With DFT (r2SCAN), we obtain for SrPd5P3 (strontium palladium phosphide) (Cmcm) a heat of formation of -0.71 eV per atom. With DFT (r2SCAN), we obtain for CuGaAl (F-43m) a magnetic moment per atom of 0.00 μB per atom. With DFT (r2SCAN), we obtain for the (111) face of LaMgGe (lanthanum magnesium germanide) (P4/nmm) an electron work function of 3.62 eV. Calculations on AuHf4Te8 (P3m1) with DFT (r2SCAN) yield an average volume per atom of 31.2 Å^3/atom. Calculations on HfTi4O10 (hafnium titanium oxide) (P42/mnm) with DFT (r2SCAN) yield a heat of formation of -3.39 eV per atom. Calculations on the intermetallic PrNiGa(210) surface (Pnma) (without spin polarization) with DFT (r2SCAN) yield an E_surf of 1.28 J m-2. With RPBE, we obtain for the (001) face of Ti4O5 (titanium oxide) (I4/m) a ΔE_ads of undissociated N2 at the RPBE level of -0.31 eV. Calculations on Hf3NbC4 (hafnium niobium carbide) (Cmmm) with DFT (r2SCAN) yield a magnetic moment per atom of 0.00 μB per atom.